{"formula": "wurtzite GaN containing 25 at.% yttrium relative to total cations", "case": "zero stress, one Ga36Y12N48 SQS supercell, best unconstrained minimum-energy path found for switching 48 f.u.", "xc": "DFT (PBEsol)", "remark": "not checked against measurements", "polarization switching barrier [meV per formula unit]": 81.4}
{"formula": "Ta_Ti at the 180° (100) domain wall in tetragonal PbTiO3", "case": "a, b lattice-matched to SrTiO3, defect charge +1 e, position (0.5, 0.5, 0.5) in fractions of the non-polar parent unit cell, 1 defect/65 Å² of domain wall, wall constrained to stay flat while moving", "xc": "r²SCAN+rVV10", "remark": "not checked against measurements", "DW migration barrier, defect-free, same wall area [eV]": 0.317}